## SnH₄ (C2/c), pressure: 8 GPa
r²SCAN+rVV10 results
remark: without LO-TO splitting
top zone-centre optical mode: 1994 cm^-1

## BaSrBi2O2S3 (Cm)
MACE-MPA-0 (machine-learned potential) results
formation energy per atom: -1.58 eV atom⁻¹

## Hg₂Zn₃S₂Te₃ (R3m)
r²SCAN results
formation energy per atom: -0.44 eV atom⁻¹

## Li₃SbS₃Te (R3m)
LDA results
Hill shear modulus: 4.19 GPa
E_VRH: 10.84 GPa
elastic modulus C11: 15.82 GPa
elastic modulus C12: 5.33 GPa
elastic modulus C13: 6.85 GPa

## Ir₄In₄AlB (C2/m)
PBEsol results
electronic DOS in a window of about ±0.4 eV centered on the Fermi energy: 0.345 states/eV per atom
Hill shear modulus: 67.77 GPa
E_VRH: 178.8 GPa
maximum phonon frequency at Γ (simulation cell): 670.1 cm^-1
Poisson's ratio (Voigt–Reuss–Hill average): 0.319
polycrystalline longitudinal elastic wave velocity vl: 4.484 km/s

## Mg₃Y₃AuSi₂ (P-62m)
r²SCAN results
remark: doubtful
room-temperature resistivity: 54.9 μΩ·cm

## InGaS3 (Cmc21), -3% uniaxial strain along [100], other dimensions held
r²SCAN+D3(BJ) results
remark: without LO-TO splitting
top zone-centre optical mode: 401 cm^-1

## NaMgBN₂ (I-4m2), -0.75% uniaxial strain parallel to [001]
PBEsol results
lowest zone-center optical phonon frequency (negative if imaginary): 167.0 cm^-1
direction-averaged optical dielectric constant: 3.103
direction-averaged n(0): 1.762
birefringence (ne − no): 0.229